PBEsol+D3 predicts that Al2 Se1 Te1 [R3m, rhombohedral] has an atomic volume of 27.4 Å3/atom.